With DFT-PBEsol, we obtain for the (221) surface of LiTiZn2 (Fm-3m) a surface energy σ of 1.61 J/m2.
With r2SCAN+rVV10, we obtain for a Bi$_3$SrBa$_6$F$_8$(012) slab (Pbam) an ionization potential of 2.50 eV.
Calculations on V4BP3 (P63/mmc) (spin-orbit: if heavy) with isotropic Eliashberg theory in r2SCAN yield a T$_c$ (iso. Eliashberg, r2SCAN, incl. any SOC correction) of 0.0 K.
With DFT-HSE06, we obtain for GaCu$_2$Pb$_3$TlSiO$_8$ (P$\bar{1}$) (temperature: 300) a HSE06 BTE lattice thermal conductivity κ$_L$ in the best-conducting direction at 300 K of 0.73 W/(m·K), a mean lattice contribution to the thermal conductivity at 300 K with all elements monoisotopic (Boltzmann equation, HSE06) of 0.58 W/(m·K), a relative weight of the four-phonon channel in the scattering of phonons that carry heat, from HSE06-based Boltzmann transport at 300 K of 23.2 %, a HSE06 BTE mean free path Λ$_{50}$ at 50% thermal conductivity accumulation at 300 K of 11.2 nm, a 300 K lattice thermal conductivity (LTC) along a from the Peierls–Boltzmann equation using HSE06 of 0.62 W/(m·K) and a lattice thermal conductivity along the b axis at 300 K from the Boltzmann transport equation with HSE06 of 0.66 W/(m·K).
Calculations on Ga3Al3O8 (P-1) with DFT-r2SCAN yield a net magnetic moment μ of 0.00 Bohr magnetons per atom.
Calculations on Ag3Au2In (Pmmm) with DFT-r2SCAN yield a ΔE$_f$ of -0.08 eV per atom.
With DFT-r2SCAN, we obtain for In$_6$Pt$_2$Ni (I4/mmm) a bulk elastic modulus of 102 GPa.
With HSE06 with spin-orbit coupling where it matters, averaged at 300 K, over all directions, we obtain for alpha-ZrNCl (Pmmn) a HSE06 mean hole effective mass m$_h$* of 0.71 m0.
Calculations on PtMg$_2$H (I4/mcm) with DFT-r2SCAN yield an average volume per atom of 14.2 Å3/atom.
Calculations on Co4PtGa5 (P4/m) with DFT-r2SCAN yield a crystal density of 10.47 g/cm³, an E$_{compound}$ − E$_{competing}$ phases of 50 meV atom⁻¹, an atomisation energy per atom of 4.13 eV per atom and a DOS at E$_F$ of 0.23 per eV per atom.
With DFT-r2SCAN, we obtain for SiC$_3$ (P6$_3$mc) a ΔE$_f$ of 0.56 eV per atom.
With r2SCANh, we obtain for Cu$_2$Sr$_5$O$_8$ (P4/mnc) a theoretical lowest direct bandgap of 2.56 eV, a crystal density of 4.48 g/cm³ and an E$_{compound}$ − E$_{competing}$ phases of 210 meV atom⁻¹.
Calculations on NbTaAl$_2$Sr$_2$Ba$_2$O$_{12}$ (Pmmm) with DFT-HSE06 yield a net magnetic moment μ of 0.00 Bohr magnetons per atom.
With DFT-r2SCAN, we obtain for SnTi$_2$O$_6$ (C2/c) a crystal density of 5.15 g/cm³, an E$_{compound}$ − E$_{competing}$ phases of 20 meV atom⁻¹ and an atomisation energy per atom of 6.12 eV per atom.
With DFT-r2SCAN, we obtain for Si$_3$BAs$_5$ (C2/m) a bulk elastic modulus of 34 GPa.
With DFT-r2SCAN, we obtain for InBa$_2$Sb$_3$Te (Cm) a net magnetic moment μ of 0.00 Bohr magnetons per atom.
With a photodiode's simulation (drift-diffusion, with HSE06's gap and AMSET on r2SCAN's bands), we obtain for cubic ZnIn2S4 (Fd-3m) (wavelength: 355, thickness: 2000, diameter: 50, bias: 3, gap: HSE06, bands: semilocal) a photodiode f$_{3dB}$ of 11.51 GHz, a photodiode quantum efficiency (QE) at 355 nm of 100 %, a bandwidth-efficiency product of 11.51 GHz and a saturation photocurrent per unit area of 756.9 A/cm².
Calculations on yttrium aluminum gallium garnet (Al$_2$Ga$_3$Y$_3$O$_{12}$) with DFT-r2SCAN yield a shear modulus of elasticity of 101 GPa and a Young's modulus (Y) of 256 GPa.
Calculations on SnTiHf$_2$C$_2$ (P6$_3$/mmc) with Meep, on r2SCAN yield an extinction ratio of the wire-grid polarizer at 248 nm of 33.1 dB and a wire-grid pass-axis transmission (248 nm) of 46 %.
Calculations on PbLi$_4$Te$_3$ (R$\bar{3}$m) with r2SCAN+rVV10 yield a ΔE$_f$ of -0.99 eV per atom.
With HSE06+D3, we obtain for BSF (Pnnm) a ΔE$_f$ of -1.56 eV per atom.
Calculations on Be$_2$Pd (P$\bar{6}$2m) with DFT-r2SCAN yield a crystal density of 6.35 g/cm³, an E$_{compound}$ − E$_{competing}$ phases of 230 meV atom⁻¹, an atomisation energy per atom of 4.12 eV per atom and a DOS at E$_F$ of 0.27 per eV per atom.
With DFT-r2SCAN, we obtain for a CsAsOF$_2$(102) slab (P2$_1$2$_1$2$_1$) (remark: perhaps lowered by a distortion) a surface energy σ of 0.19 J/m2.
With HSE06 with spin-orbit coupling, we obtain for GeAsSe (P$\bar{3}$m1) a theoretical bandgap energy of 0.05 eV.